Calculated properties

Within PBEsol on HSE06 geometries, the F–F complex (F$_{O}$–F$_{i}$) in monoclinic zirconium(IV) oxide (charge -1, spin 1/2, on the O site with 3 Zr at a mean 2.09 Å, about C1 symmetry, nucleus: Zr with 6 O at 2.03 to 2.30 Å and 1 F at 2.34 Å, 3.42 Å from the atom with the most spin) (remark: hardly checked against measurements for such a metal; the orbital term is left out, and may be large; the isotropic part lacks core polarization) is found to have an axial ⁹¹Zr hyperfine coupling b (A∥ = a + 2b) of -1.56 MHz. Within r²SCAN, the C–Si complex (C$_{O}$–Si$_{Hf}$) in hafnium(IV) oxide (#29) (charge -2, at a 4-fold site of O, C1 symmetry, local vibrational mode: the 2nd highest of 2) (remark: may lie within the host's longitudinal optical band) is found to have a share of the mode's kinetic energy (on an O 1.69 Å from the defect's Si) of 0.56, a share of the mode's kinetic energy (on the defect's Si) of 0.15 and a share of the mode's kinetic energy (on the defect's C) of 0.04. Within r2SCAN+rVV10, the band of the antisymmetric deformation of CH3 bonded to Mo and Si (mixed with the umbrella of CH3 bonded to N; the higher in wavenumber of 2 such; 2 modes per cell) at the reacting site after the step SiMe3(NMe2) → SiMe3* + NMe2* on clean (110) surface of molybdenum (1.1 nm² cell) (remark: such values missed their lab check in r2SCAN+rVV10; the product may have lower forms) is found to have a harmonic wavenumber (intensity-weighted mean) of 1456 cm-1 and a harmonic wavenumber with D in place of H of 1068 cm-1. Within RPBE//rev-vdW-DF2, the reaction Si$_3$H$_8$* → SiH$_3$SiH$_2$* + SiH$_3$* on Si-terminated tetragonal WSi$_2$(112) precovered with 9.6 CO per nm² (1.24 nm² cell) (remark: the surface itself rearranges; the layer rearranges into a lower form than its reference; the layer has a lower arrangement that the search missed; counts from the reactant's rearranged layer; the search may have missed a lower arrangement of the layer; may include a further rebuilding of the surface; the layer is metastable; a lower path may have been missed; no saddle, and the path may rise further; the reactant is unbound in this method, so this means little) is found to have an energy of the proposed path's top above the adsorbed reactant of 3.04 eV. An O atom (neighbours Ga at 1.85 Å (which has 4 O), In at 2.09 Å (4 O), Zn at 2.10 Å (4 O), In at 2.28 Å (6 O); 3.11 Å from the defect) at an O vacancy holding one H (charge 0; as H on metal; the missing O was bonded to 3 In; nearest metals In at 1.8 Å, In at 2.0 Å, In at 2.2 Å, Zn at 3.1 Å and Zn at 3.3 Å) in underdense amorphous InGaZnO$_4$ of density 4.75 g/cm³ was studied in HSE06 on r2SCAN geometries (remark: a learned potential made the glass; it may ionize in a larger cell; this form is never the stable one in HSE06), where its net s spin on the atom (in its PAW sphere) equals 0.007 electrons and its net p spin on the atom (in its PAW sphere) equals 0.045 electrons. A (111)-oriented surface of Be1 Cu1 (#221) (15.4 Å slab, relaxed in the 1×1 cell, cut between atomic planes 0.77 Å apart, with Cu outermost on one side and Be on the other, on the side cut with Be outermost, for the outermost Be atom) was studied in r²SCAN, where its outward displacement from the bulk site equals -0.25 Å, its lateral displacement from the bulk site equals 0.00 Å, its Bader charge equals 1.30 e and its shortest Be-Cu distance equals 2.151 Å. An O atom (bonded to 3 In; 2.80 Å from the defect) at an O vacancy holding one H (charge -1; as H on metal; the missing O was bonded to 4 In; nearest metals In at 2.0 Å, In at 2.4 Å, Zn at 2.6 Å, In at 2.8 Å and In at 2.8 Å) in amorphous InGaZnO_x (In/Ga/Zn molar ratio 10/1/1) was studied in HSE06 on r2SCAN geometries (remark: such values missed their lab check; a learned potential made the glass; it may ionize in a larger cell; metals trap two of the electrons, and in HSE06 such forms are almost never as stable as charge +1; includes a lasting rearrangement of the glass), where its quadrupole coupling C_Q of ¹⁷O equals 3.99 MHz. Within PBE0-D3(BJ)/SMD//B3LYP-D4, the aqueous-phase oxidation of Si(SiH$_3$)(OH)$_2$-SiH$_3$ (a model cluster for silicon) by HO$_2$⁻ at the Si-Si bond (1 further explicit water, etchant at 1 mol/L, multistep oxidation) (remark: this method missed its lab check; the change with temperature is unreliable; rough, as its top isn't a saddle; with so few waters the barrier may be far off) is found to have a log10 of the Eyring rate per bond in s⁻¹ (80 °C, 1 mol/L of etchant) of 8.2. O-vacancy defect near the interface of an amorphous Y$_2$O$_3$ film on amorphous SiO$_2$ (3.7 Å into the amorphous Y2O3 from interface 1, at a site bonded to 3 Y) was studied in TASK (remark: one site in one model; a lower structure may be missing; the same calculation in HSE06 missed its lab check), where its effective correlation energy U (charge +1) equals 0.12 eV. The recoil ejection of SiHBr2 from the surface of initially clean Si(100)-p(2×2) (asymmetric dimers) with 6.8 HBr/nm² added (kick along the outward normal to the group SiHBr2 as a whole, which has 1 Si-Si bond to the surface and whose Si lies 1.29 Å below the highest atom, 1.18 nm² cell at 0 K) was studied in r²SCAN (remark: Bader's method divides the host's own bonds unreliably), where its Bader charge of the kicked Si (before the kick) equals 1.83 e and its mean Bader charge of the Si bonded to it (before the kick) equals 0.56 e. Ru(dmpd)2 adsorbed on Ru(10-15) precovered with 5.9 NH per nm² (1.69 nm² cell, dmpd: 2,4-dimethylpentadienyl) was studied in r2SCAN+rVV10//rev-vdW-DF2 (remark: the same calculation in rev-vdW-DF2 missed its lab check on clean surfaces; the layer rearranges into a higher form than its reference, and a lower one may exist; the search may have missed a lower arrangement of the layer), where its adsorption energy (negative if bound) equals -2.19 eV. Within a mean-field microkinetic model on optB88-vdW//rev-vdW-DF2 (worse than guessing on published processes), thermal atomic layer deposition of CoSi$_2$ on the Co/Si-terminated CoSi$_2$(110) surface with CoCl$_2$(tmeda), SiH$_4$ and H$_2$ dosed in that order (doses: 10 Pa for 2 s then 100 Pa for 10 s then 100 Pa for 10 s, with 5 s purges, tmeda: tetramethylethylenediamine) (remark: this model missed its lab check; growth from the precursor alone may be false; the model has no sink for the precursor's carbon, so any that stays limits growth; some by-products' volatility is assumed; saturation is unsure, as dense layers rebuild the surface; self-limited growth; the amount may depend on the film's assumed reach) is found to have a net Co growth per cycle (300 °C) of 24 atoms/nm², a net Si growth per cycle (300 °C) of 48 atoms/nm², a net Co growth per cycle (400 °C) of 26 atoms/nm² and a net Si growth per cycle (400 °C) of 52 atoms/nm².